Compound; System; Theory; Remark; Result
thermal ALD of cobalt films on Co(0001) from Co2(CO)8, with H2O2 as the second reactant; doses: 10 Pa for 2 s then 100 Pa for 10 s, with 5 s purges; a mean-field microkinetic model on rev-vdW-DF2 (worse than guessing on published processes); "this model missed its lab check; may miss an oxide, with no Hubbard U; the model has no sink for the precursor's carbon, so any that stays limits growth; unlimited, CVD-like growth from an endless supply of gas, with solid C favoured"; "net Co growth per cycle (300 °C) 170000 atoms/nm²; net Co growth per cycle (400 °C) 160000 atoms/nm²"
thermal ALD of CoSi on Co/Si-terminated CoSi(100) from Co(iPr-amd)2, then SiCl4, then H2; doses: 10 Pa for 2 s then 100 Pa for 10 s then 100 Pa for 10 s, with 5 s purges, iPr-amd: N,N'-diisopropylacetamidinate; a mean-field microkinetic model on r²SCAN+rVV10//rev-vdW-DF2 (worse than guessing on published processes); "this model missed its lab check; growth from the precursor alone may be false; the precursor already loosens a ligand as it lands; the model has no sink for the precursor's carbon, so any that stays limits growth; the precursor may be bound too weakly, as this method favours another spin; the slab's lower magnetic state isn't used; self-limited growth, off the film's composition, with solid Si3N4 favoured"; "net Co growth per cycle (200 °C) 0.43 atoms/nm²; net Si growth per cycle (200 °C) 0.30 atoms/nm²"
CoSi2 growth on the Si-terminated CoSi2(111) surface by thermal ALD with sequential pulses of the TMEDA adduct of CoCl2 and then SiH3CH3; doses: 10 Pa for 2 s then 100 Pa for 10 s, with 5 s purges, tmeda: tetramethylethylenediamine; a mean-field microkinetic model on RPBE//rev-vdW-DF2 (worse than guessing on published processes); "this model missed its lab check; growth from the precursor alone may be false; the precursor already loosens a ligand as it lands; the model has no sink for the precursor's carbon, so any that stays limits growth; some by-products' volatility is assumed; saturation is unsure, as dense layers rebuild the surface; self-limited growth, off the film's composition"; "net Co growth per cycle (400 °C) 0.30 atoms/nm²; net Si growth per cycle (400 °C) 0.24 atoms/nm²"